formula & system & theory & remark & shortest P-Ru distance [Å] & Bader charge of the P solute [e] & expansion normal to the boundary, relative to the clean one [Å] \\
\hline
P at the Σ7 (21-30)[0001] symmetric tilt grain boundary in hcp Ru & substituting for Ru, 3.28 solute atoms per nm² & r2SCAN meta-GGA & the solute changed the boundary's structure & 2.30 & -0.31 & -0.18 \\